Computed values

We ran r²SCAN on the (130) surface of Nb4GaC2 [Cmcm] and found that its work function is 4.27 eV.
When a (210) slab of Nb8Tc [I4/mmm] is calculated with r²SCAN, the surface energy is 2.58 J/m².
We ran r²SCAN on SmScSi [I4/mmm] and found that its bulk modulus is 75 GPa.
We ran r²SCAN on a (331) slab of ZrNbRh6 [Fm-3m] and found that its surface energy is 2.62 J/m².
We ran HSE on SrAl9ZrO15(BO3) [P6_3] and found that its computed band gap is 6.96 eV.
When PS2 [P2_1] is calculated with r²SCAN+rVV10, the density is 2.37 g/cm³, the energy above competing phases is 98 meV/atom and the cohesive energy is 3.35 eV/atom.
We ran r²SCAN+rVV10 on ordered HgTe0.5Se0.25S0.25 [I-42m] and found that its net moment is 0.00 μB per atom.
We ran r²SCAN on FeCo2 [I4/mmm] and found that its density is 8.57 g/cm³, its energy above competing phases is 6 meV/atom, its cohesive energy is 4.83 eV/atom and its states at Fermi level is 0.61 per eV per atom.
We ran r²SCAN+rVV10 on Tl4As2S5 [Cm] and found that its net moment is 0.00 μB per atom.
We ran G0W0@r²SCAN, with spin-orbit coupling where it matters, averaged at 300 K, over all directions on orthorhombic Sr2Si [Pnma] and found that its mean hole mass by G0W0 is 0.697 mₑ.
When double perovskite Ba2ScSbO6 is calculated with r²SCAN+U, the energy of formation is -3.04 eV per atom.
We ran isotropic Eliashberg theory in r²SCAN on TmZr2Sn [Cmcm] and found that its superconducting temperature by isotropic Eliashberg theory in r2SCAN is 0.0 K.